Simulation summary

## C14 Mn2Zr (#194), treated as non-magnetic
DFT (PBEsol) results
calculated E_gap: 0.00 eV

## TiSi4C5 (#160)
DFT (PBEsol) results
V/N: 10.8 Å^3/atom